- ZrHf$_4$S$_8$Te$_2$, neutral antisite Zr on the Hf sublattice (5-fold site) in a sheet, simulation box of 30 atoms: HSE06 calculated largest gap near E$_F$ 0.699 eV, calculated energy of the lowest unoccupied state relative to the highest occupied state 0.699 eV
- WCaO$_4$ in C2/c: B1WC calculated largest gap near E$_F$ 5.580 eV, calculated energy of the lowest unoccupied state relative to the highest occupied state 5.580 eV